Computed values

| compound | symmetry | theory | result |
|---|---|---|---|
| HfZrS2Se2 | Pm | RPA@r2SCAN | E − E(Cm ordering) 4.720 meV per atom |
| SnAsTe₃ | P2₁/m, no. 11 | rev-vdW-DF2 | volume 31.1 Å3/atom |